Mg3Ni20Si6 (space group Fm-3m) by r2SCAN -> density 6.84 g/cm³, E_compound − E_competing phases 101 meV/atom, cohesive energy (E_coh) 4.67 eV per atom, density of states at the Fermi level 0.63 per eV per atom
La3Cu3Sb4 (space group I-43d) by r2SCAN -> density 7.53 g/cm³, E_compound − E_competing phases -6 meV/atom, cohesive energy (E_coh) 4.31 eV per atom